First-principles data

Calculations on a (001)-oriented tetragonal Li4Ag4In surface in No. 139 with r2SCAN yield a surface energy of 0.76 J/m².
With r²SCAN+rVV10, we obtain for a (10-11)-oriented hexagonal Lu surface in No. 194 a surface energy of 1.38 J/m².